[PBEsol] L12 LaSn3 [Pm-3m]: density of states within about 0.4 eV of the Fermi level = 0.589 states/eV per atom, highest zone-centre vibration of the computed cell = 148.5 cm⁻¹
[vdW-DF-C09] rhombohedral Cd4MgTe5 [R3m]: calculated smallest direct gap = 0.862 eV